Task: estimate the r2SCAN+rVV10 result for a rearranged form of bare monoclinic ZrO2(001), after adsorbing 8.4 HBr per nm² (1.07 nm² cell) (remark: a rebuilt layer, which a real surface needn't reach; from a provisional projection).
Answer: ICOHP_avg,before of retained O–Zr back bonds for surface O that ends up bonded to 1 added H -6.22 eV and bond-averaged ICOHP for intact back bonds from surface O with 1 added H to neighboring Zr, after modification -4.11 eV